First-principles data

We ran LDA on monoclinic ordered In0.75Al0.25P0.5Sb0.25As0.25 (space group Cm, No. 8) (remark: doubtful: it includes the strain energy of another functional's geometry) and found that its energy of mixing from In3AlP2As2 and In3AlP2Sb2 in the Cmm2 structure is 8.382 meV/atom.